r2SCAN predicts that CsRbLi2Hg2Te4 in Cmm2 has an average bond length from Rb to its 16 closest atoms of 4.281 Å.